Simulation summary

compound, case, method, remark, "Ru 3d5/2 BE shift, initial-state part (reference: Ru bonded to 4 O in gas-phase RuO₄) [eV]"
pristine GaN(101̄0), "Ru atom (in O4Ru; bonded to 4 O, and to N of the surface) of reacted RuO4 (split into O3Ru (on Ga and N) and O (on Ga)), 1.01 nm⁻² coverage", r²SCAN ΔSCF on r²SCAN+rVV10 geometries, not checked against measurements; other products may be lower; less sure for a transition metal in a compound, -3.12